Computed values

SrAuTeF (space group P4/nmm); r2SCAN+rVV10; net magnetic moment μ: 0.00 Bohr magnetons per atom
LaPtSi (space group P-6m2); r2SCAN; net magnetic moment μ: 0.00 Bohr magnetons per atom
wurtz-stannite Cu2MgSiSe4; r2SCAN; net magnetic moment μ: 0.00 Bohr magnetons per atom
VSiB (space group Pnma); r2SCAN; net magnetic moment μ: 0.00 Bohr magnetons per atom
Sc2AlGe (space group Fm-3m); PBEsol; net magnetic moment μ: 0.00 Bohr magnetons per atom
RbAgF3 (space group I4/mcm); r2SCAN; net magnetic moment μ: 0.00 Bohr magnetons per atom
HfTaPb5Te (space group P4/nmm); r2SCAN+rVV10; net magnetic moment μ: 0.00 Bohr magnetons per atom
Li4MnOF4 (space group I4/mmm); r2SCAN; net magnetic moment μ: 0.00 Bohr magnetons per atom
MgCd2MoO6 (space group R3); r2SCAN; net magnetic moment μ: 0.00 Bohr magnetons per atom
Hf2V2AlC2N (space group P6_3/mmc); r2SCAN; net magnetic moment μ: 0.00 Bohr magnetons per atom
K2GaSbSe4 (space group C2); r2SCAN; net magnetic moment μ: 0.00 Bohr magnetons per atom
LaAcO2Te (space group P4/mmm); r2SCAN; net magnetic moment μ: 0.00 Bohr magnetons per atom
Cs2AgMoCl6 (space group Fm-3m); HSE06; net magnetic moment μ: 0.00 Bohr magnetons per atom
CaMg3(CO3)4 (space group R32); r2SCAN; net magnetic moment μ: 0.00 Bohr magnetons per atom
KNa2BN2 (space group I4/mmm); HSE06; net magnetic moment μ: 0.00 Bohr magnetons per atom
NaTa3S6 (space group R32); r2SCAN+rVV10; net magnetic moment μ: 0.00 Bohr magnetons per atom
TlAlO2 (space group I-42d); r2SCAN+rVV10; net magnetic moment μ: 0.00 Bohr magnetons per atom
hexagonal tantalum disilicide; r2SCAN; net magnetic moment μ: 0.00 Bohr magnetons per atom
LiMg2TcN4 (space group Pna2_1); r2SCAN; net magnetic moment μ: 0.00 Bohr magnetons per atom
LiRuAs (space group P4/nmm); PBE; net magnetic moment μ: 0.00 Bohr magnetons per atom
TlLu2Te6 (space group I4/mmm); vdW-DF-cx; net magnetic moment μ: 0.00 Bohr magnetons per atom
BaTlGeH (space group P3m1); PBEsol; net magnetic moment μ: 0.00 Bohr magnetons per atom
LiIrS2 (space group R-3m); r2SCAN; net magnetic moment μ: 0.00 Bohr magnetons per atom
ReAlSi (space group P4/nmm); r2SCAN; net magnetic moment μ: 0.00 Bohr magnetons per atom
YGaTe2 (space group R-3m); r2SCAN+rVV10; net magnetic moment μ: 0.00 Bohr magnetons per atom
K2C2O4·H2O (space group C2/c); r2SCAN+rVV10; net magnetic moment μ: 0.00 Bohr magnetons per atom
MgFeB4 (space group Cmmm); r2SCAN; net magnetic moment μ: 0.00 Bohr magnetons per atom
LiAlAs2O7 (space group C2); HSE06; net magnetic moment μ: 0.00 Bohr magnetons per atom
Hf4Sn2B2C (space group R-3m); r2SCAN; net magnetic moment μ: 0.00 Bohr magnetons per atom
AlHf2SbTe2 (space group P-4m2); r2SCAN+rVV10; net magnetic moment μ: 0.00 Bohr magnetons per atom
Sc2MoN4 (space group Fd-3m); r2SCAN; net magnetic moment μ: 0.00 Bohr magnetons per atom
L12 Zr3Al; r2SCAN; net magnetic moment μ: 0.00 Bohr magnetons per atom